DFT results

* MgNa2Br2Cl2 in No. 55, (0 2 1)-oriented surface: r2SCAN+rVV10 γ_surf 0.34 J/m²
* SnBeAg2Se4 in No. 121, (0 0 1)-oriented surface: r2SCAN+rVV10 (remark: may be polar) γ_surf 1.13 J/m²
* Sn7NiBa24O40 in No. 82, (1 1 0)-oriented surface: DFT (r2SCAN) γ_surf 0.76 J/m²
* RbO6 in No. 15, (1 0 1)-oriented surface: DFT (r2SCAN) (remark: perhaps lowered by a distortion) γ_surf 0.18 J/m²
* Mg5Se4S in Cmc21, (100) surface: DFT (r2SCAN) γ_surf 0.53 J/m²
* ZnNi14Si in No. 139, (1 1 2)-oriented surface: DFT (r2SCAN) γ_surf 2.31 J/m²
* ditantalum boride in No. 87, (1 1 2)-oriented surface: DFT (r2SCAN) γ_surf 3.41 J/m²
* Li3Pd in Fm-3m, (110) surface: DFT (r2SCAN) γ_surf 0.70 J/m²
* GaFeTeO6 in No. 163, (10-12)-oriented surface: DFT (r2SCAN) γ_surf 1.01 J/m²
* BiZr in No. 63, (0 1 0)-oriented surface: DFT (LDA) γ_surf 0.89 J/m²
* thallium indium disulfide-III, (0001)-oriented surface: r2SCAN+rVV10 (remark: may be polar) γ_surf 0.78 J/m²
* BiNi2Gd5 in No. 140, (0 0 1)-oriented surface: DFT (r2SCAN) γ_surf 0.74 J/m²
* Fe2Co3Ga in P-3m1, (01-12) surface: DFT (r2SCAN) γ_surf 2.39 J/m²
* ZrHf3C2 in No. 166, (10-17)-oriented surface: DFT (r2SCAN) γ_surf 2.45 J/m²
* MoW3Ta6 in No. 11, (3 1 -1)-oriented surface: DFT (r2SCAN) γ_surf 2.90 J/m²
* Sb8Se9S3 in No. 2, (0 0 1)-oriented surface: r2SCAN+rVV10 γ_surf 0.21 J/m²